DFT results

Within r2SCAN with HSE06 band edges, a Hf-on-Y substitution in orthorhombic yttrium sulfide (Y2S3) (Pnma) (Wyckoff 4c, x = 0.01, y = 0.25, z = 0.19) is found to have a transition level above valence band (+1/0) of 1.43 eV and a transition level below conduction band (+1/0) of 0.02 eV.